Calculated properties

crystal  space group  system  functional  E_surf [J/m2]
NbCrSi  P-62m  (10-10) surface, ending in Nb over Si  r²SCAN  2.79